Task: estimate the r2SCAN+rVV10 result for BeZnBr₇Cl (space group C2/c).
Answer: min. optical phonon freq. (Γ point) 5 cm^-1 and highest zone-centre vibrational frequency including the LO shift 607 cm^-1

Task: estimate the PBEsol, for the best-conducting or the mean polarisation result for magnesium palladium platinum selenide (MgPd₄PtSe) (space group P4/mmm) (wavelength: 633, thickness: 10) (remark: above a zero of ε1 at 0.41 eV that is too damped to count).
Answer: Epl of the lowest plasmon mode (best-conducting or average polarization) 16.97 eV